the reaction H2O* + I* → HI* + OH* on Ru/Si-terminated CsCl-type RuSi(110)
functional: optB88-vdW//rev-vdW-DF2
remark: not checked against measurements
reaction energy E_rxn, non-interacting separate adsorbates: 0.89 eV

a free-standing (11-20) film of 6 cation layers cut from α (corundum, R-3c) Ga2O3, indexed on a 5.0 × 5.0 × 13.4 Å cell, with 2 H2O taken up on each face per 39 Å² cell
functional: LDA on r²SCAN+rVV10 geometries
remark: the same calculation in r2SCAN+rVV10 missed its lab check
γ_surf (mean of both faces, relative to the crystal and free H2O at 0 K): 0.10 J/m^2
adsorption energy per H2O relative to the bare film (negative if favorable): -2.011 eV

amorphous phase of InGaZnO4 (3 K/ps quench), Zn atom (neighbours O at 1.89, 1.94, 2.11 and 2.13 Å; nearest metal Ga at 2.73 Å; 3.78 Å from the defect) at an O vacancy (charge +2; the missing O was bonded to 2 Ga and 1 Zn; nearest metals Ga at 1.9 Å, Zn at 1.9 Å, Ga at 2.0 Å, Zn at 3.2 Å and Zn at 3.3 Å)
functional: LAK ΔSCF on r²SCAN geometries
remark: not checked against measurements; a learned potential made the glass; without the cell's charged background, about 0.2 eV higher per unit of positive charge
Zn 2p binding energy relative to the average for zinc in the defect-free film: 0.78 eV

HfO2:Si (P21/c monoclinic, Si on 6.25% of cation sites) with the dopants filling neighbouring cation layers in turn, the layers normal to the b axis of the polar phase, Hf30Si2O64 cell at its equilibrium lattice parameters
functional: r²SCAN+rVV10
theoretical density: 9.810 g cm⁻³
effective phonon frequency of the polar modes: 351 1/cm

monoclinic hafnium oxide (P21/c, no. 14), W replacing Hf, q = +2, defect density 1×10²⁰ cm⁻³, without phonon-carrier scattering
functional: r²SCAN + T-matrix and Boltzmann transport
remark: this method missed its lab check on dopants that give free carriers; the change in the bonds probably reaches beyond the atoms calculated; the host's anharmonic force constants fit less well than usual
avg. phonon-defect scattering rate (ΔM only, f = 1.5 THz): 0.0012 ns⁻¹
avg. phonon-defect scattering rate (ΔM only, f = 2 THz): 0.0048 ns⁻¹
avg. phonon-defect scattering rate (ΔM only, f = 3 THz): 0.044 ns⁻¹
avg. phonon-defect scattering rate (ΔM only, f = 4 THz): 0.13 ns⁻¹
avg. phonon-defect scattering rate (ΔM only, f = 6 THz): 0.16 ns⁻¹
avg. phonon-defect scattering rate (ΔM only, f = 8 THz): 0.048 ns⁻¹

zinc blende GaN with compensating vacancies on 2.08% of the cation sites and compensating vacancies on 2.08% of the N sites, stress-free, Ga47N47 cell
functional: GGA-PBEsol
remark: the same calculation in HSE06 missed its lab check; a structure wasn't relaxed in its final electronic state
calculated bandgap (counting any defect levels): 0.03 eV

homonuclear pair of neutral chromium atoms in isolation, lowest-lying state found, measured from the free-atom dissociation limit
functional: scalar-relativistic MP2
remark: not checked against measurements; far from CCSD(T), as second order isn't enough
two-body interaction energy at 1 Å separation: 41.01 eV
two-body interaction energy at 1.1 Å separation: 16.38 eV
two-body interaction energy at 1.5 Å separation: 3.110 eV
two-body interaction energy at 1.6 Å separation: 2.435 eV
two-body interaction energy at 1.8 Å separation: 1.187 eV

clean Cu(111) surface, Si atom (in SiH3; bonded to 3 H, and to 3 Cu of the surface) of the adsorbed product of the step SiH4 → SiH3* + H*, at a coverage of 1.14/nm²
functional: r²SCAN ΔSCF on r²SCAN+rVV10 geometries
remark: its lab check passed, but had no case like this; the product may have lower forms
silicon 2p3/2 electron binding energy below the Fermi level after calibration against a single experimental peak: 99.58 eV

dipolar dissociation (DD) channel e⁻ + Zn(SH)2 → [SH]⁻ + [Zn(SH)]⁺ + e⁻ (gas phase)
functional: r²SCAN-D4//ωB97X-D3(BJ)
remark: not checked against measurements
thermodynamic threshold energy at 0 K: 9.65 eV

c-boron arsenide, Fe interstitial, neutral charge state, spin magnetic moment 2 μB
functional: PBEsol (partly with r²SCAN force constants) + T-matrix and Boltzmann transport
remark: the same calculation in r2SCAN missed its lab check; leaves out scattering by the defect's spin or reorientation; from a small supercell, whose images affect the defect strongly
kL (300 K, defect conc. 1e17 cm⁻³): 1220 W/mK
300 K lattice thermal conductivity at a defect density of 1E18 cm-3: 1010 W/mK
phononic thermal conductivity at 300 K with 1 × 10¹⁹ defects per cubic centimetre: 461 W/mK
lattice thermal conductivity at 300 K for a defect concentration of 1 × 10²⁰ cm⁻³: 149 W/mK
lattice thermal conductivity at 300 K for a defect concentration of 1 × 10²¹ cm⁻³: 61.4 W/mK

the gas-phase dissociation tBu-amd⁻ → CH3C(N)NC(CH3)3 + tBu⁻, parent molecule: the neutral radical of the N,N'-di-tert-butylacetamidinato ligand
functional: ωB97M-V//ωB97X-D3(BJ)
remark: not checked against measurements
fragmentation energy at 0 K: 4.94 eV

water-solvated Si(OH)3-OGe(OH)3, unreacted, with the bond to be attacked shown as a dash
functional: B3LYP-D4/C-PCM
Si–O distance to the leaving group: 1.628 Å

tetragonal BaTiO3(001) film (space group P4mm) between two short-circuited RuO2-terminated SrRuO3(001) electrodes, 17 cation planes thick, ending in BaO, at -3% biaxial strain, cubic perovskite SrRuO3 strained to fit the film, abrupt single-domain model, at the interface that the polarization points away from
functional: r²SCAN+rVV10
remark: not checked against measurements
N_contacts/A for Ba(film)–Ru(electrode): 27.0 per nm²
shortest contact distance between film Ba and electrode Ru atoms: 3.45 Å
mean contact distance between the film's barium and the electrode's ruthenium atoms: 3.45 Å
N_contacts/A for Ba(film)–Sr(electrode): 6.8 per nm²
shortest contact distance between film Ba and electrode Sr atoms: 4.17 Å
mean contact distance between the film's barium and the electrode's strontium atoms: 4.17 Å

orthorhombic Na3B20 (Cmmm, no. 65), r2SCAN-relaxed structure, c < a < b
functional: HSE06 + Boltzmann transport with a constant relaxation time
remark: the same calculation in r2SCAN missed its lab check on Hall coefficients for a constant mean free path; a component's sign depends on the scattering that is assumed; so anisotropic that a polycrystal's value can lie far from the mean
weak-field ordinary Hall coefficient at 295 K with the magnetic field along the a axis: 23.5 ×10⁻¹⁰ m³/C
ordinary low-field Hall coefficient RH for B ∥ b at 295 K (negative for electrons): 5.10 ×10⁻¹⁰ m³/C
ordinary part of the weak-field Hall coefficient at 295 K for H//c (RH < 0 if electron-like): 12.0 ×10⁻¹⁰ m³/C
295 K ordinary Hall coeff. (low field, avg. over directions, − for electrons, + for holes): 13.6 ×10⁻¹⁰ m³/C

wurtzite aluminum nitride (P63mc, no. 186), C replacing Al, in the q = +1 charge state
functional: HSE
nearest-neighbor C–N distance: 1.55 Å
radial force constant of the shortest C–N pair: 4.1 eV/Å²
C–N distance (2nd to 4th nearest N atoms): 1.58 Å
bond-stretching force constant between carbon and each of its 2nd to 4th closest nitrogen atoms: 1.4 eV/Å²

adsorbed RhH(PF3)4 on Al/Rh-terminated RhAl(110)
functional: detailed balance with unit sticking on r²SCAN+rVV10//rev-vdW-DF2
remark: the same calculation in rev-vdW-DF2 missed its lab check on binding energies
log₁₀ of the desorption rate coefficient in s⁻¹ at 200 °C: 10.6
log₁₀ of the desorption rate coefficient in s⁻¹ at 300 °C: 11.8
log₁₀ of the desorption rate coefficient in s⁻¹ at 400 °C: 12.5